Calculated properties

antipolar orthorhombic (Pbca) ZrO2 with Ca on 3.12% of the cation sites and compensating vacancies on 1.56% of the O sites, clamped to the polar phase's (001) plane at 0% biaxial strain, in its own lowest orientation, one quasi-random Zr31CaO63 cell by r²SCAN (remark: not checked against measurements) -> energy difference from the polar Pca2_1 film, E − E_film(Pca2_1) -7.2 meV per formula unit
Ba-doped monoclinic HfO2 (P21/c) with Ba on 3.12% of cation sites and charge-compensating vacancies on 1.56% of O sites, clamped to the polar phase's (001) plane at -2% biaxial strain, in its own lowest orientation, one quasi-random Hf31BaO63 cell by HSE06 on r²SCAN+rVV10 geometries (remark: not checked against measurements) -> energy difference from the polar Pca2_1 film, E − E_film(Pca2_1) -39.7 meV per formula unit
t-phase HfO2 (P42/nmc) with 3.12% Ca (cation-site basis) and 1.56% compensating O vacancies (O-site basis), clamped to the polar phase's (111) plane at +2% biaxial strain, in its own lowest orientation, one quasi-random Hf31CaO63 cell by LDA (remark: the same calculation in r2SCAN+rVV10 missed its lab check; the tetragonal cell is distorted, and is tetragonal only on average) -> energy difference from the polar Pca2_1 film, E − E_film(Pca2_1) 26.6 meV per formula unit
Ge-doped tetragonal ZrO2 (P42/nmc) with 6.25% of the cation sites substituted, clamped to the polar phase's (001) plane at -3% biaxial strain, in its own lowest orientation, one quasi-random Zr30Ge2O64 cell by LDA (remark: the same calculation in r2SCAN+rVV10 missed its lab check) -> energy difference from the polar Pca2_1 film, E − E_film(Pca2_1) -60.3 meV per formula unit